DFT results

Mg₃ZnO₄ in Pm3̄m, cubic, Al substitutional on Zn, 1 out of 4 / DFT (PBE) (remark: doubtful: it includes the strain energy of another functional's geometry) / substitutional energy -1.9 eV